DFT results

1. glassy InGaZnO4, O atom (bonded to 1 Ga and 2 Zn; 3.46 Å from the defect) at an O vacancy (charge +2; the missing O was bonded to 1 Ga and 2 Zn; nearest metals Zn at 2.3 Å, Zn at 3.0 Å, Ga at 3.4 Å, Zn at 3.5 Å and Ga at 3.6 Å): r²SCAN (remark: not checked against measurements; a learned potential made the glass; includes a lasting rearrangement of the glass; without the cell's charged background, about 0.2 eV higher per unit of positive charge; with the core hole its sign may differ) O 1s XPS binding energy shift (initial-state approximation) referenced to the mean of all O sites in the defect-free film -0.32 eV, O 1s BE shift (initial state only, same atom, defective minus pristine) 0.06 eV